DFT results

1. 6-layer stack of InSe in AbbA BccB AbbA BccB AbbA BccB stacking, sites lettered from the bottom, anions in capitals: r2SCAN+rVV10 (remark: not checked against measurements) share of the conduction band minimum on layer 5 from the bottom 17 %, share of the conduction band minimum on layer 6 from the bottom 10 %
2. 6-layer MoSe2 with AbA BcB CaC AbA BcB CaC stacking, sites lettered from the bottom, anions in capitals: HSE06 on r2SCAN+rVV10 geometries (remark: not checked against measurements) share of the conduction band minimum on layer 5 from the bottom 3 %, share of the conduction band minimum on layer 6 from the bottom 0.00 %
3. 6-layer MoS2 with AbA BcB AbA BcB AbA BcB stacking, sites lettered from the bottom, anions in capitals: HSE06 on r2SCAN+rVV10 geometries (remark: not checked against measurements) share of the conduction band minimum on layer 5 from the bottom 50 %, share of the conduction band minimum on layer 6 from the bottom 0.00 %